First-principles data

Calculations on a neutral Va_Ti center in cubic TiCo7 (space group Fm-3m) (Ti-rich limit, 32-atom supercell) with r2SCAN+rVV10 (remark: doubtful) yield a formation energy E_f of 2.37 eV. With PBEsol, we obtain for the (100) surface of HoAgTe2 (space group P-421m) (3.5 Å film) a density of states N(E) averaged over approximately EF ± 0.2 eV of 0.912 states/eV per atom, a spin polarization P close to the Fermi level of -52.54 % and a largest local spin magnetic moment μ_spin of 3.527 Bohr magnetons. Calculations on monoclinic ordered Bi2Se0.5STe1.5 (space group Pm) with PET-MAD-S 1.6+D3(BJ) (machine-learned potential) yield a mean atomic volume of 30.5 Å³/atom. With rVV10, we obtain for a S_Cl center (site 3 of 6) in triclinic iron trichloride (FeCl3) (space group P1) (substitution level 1/24) a net spin magnetization integrated over the cell of 1 Bohr magnetons and a largest local spin magnetic moment μ_spin of 3.572 Bohr magnetons. With r2SCAN+SOC, we obtain for a Li_Mg center in trigonal MgLaNi2P2 (space group P-3m1) (substitution level 1/4) a substitution energy E_sub of -0.19 eV. With vdW-DF2, we obtain for hexagonal YPd2Sb (space group P63/mmc) (remark: doubtful: it includes the strain energy of another functional's geometry) an enthalpy of formation of -0.69 eV per atom. With HSE12s, we obtain for a (10-11) slab of rhombohedral Pd8AuSn6 (space group R-3) (thickness t = 12.4 Å) (remark: doubtful: it includes the strain energy of another functional's geometry) a surface energy γ of 1.09 J m-2. With PBEsol+SOC, we obtain for the (110) surface of EuCrO4 (space group I41/amd) (5.2 Å film) a net magnetic moment μ of 1.16 μ_B/atom. Calculations on a neutral Va_Cu center in tetragonal AgCu2 (space group I4/mmm) (supercell of 27 atoms) with AM05 yield a density of states N(E) averaged over approximately EF ± 0.4 eV of 0.281 states/eV per atom. With SevenNet-0 (machine-learned potential), we obtain for a neutral V vacancy (site 2 of 3) in V3W3N4 (space group P4mm) (40-atom cell, from the pure elements) a formation energy E_f of 2.67 eV. With r²SCAN, we obtain for a (110) slab of tetragonal ordered Cd0.5Zn0.5S (space group I-42d) (thickness t = 7.9 Å) a surface energy γ of 0.49 J m-2. Calculations on a sheet of InAlCl6 (space group C2) (2 layers) with r2SCAN+D3(BJ) yield an ionisation energy of 8.30 eV.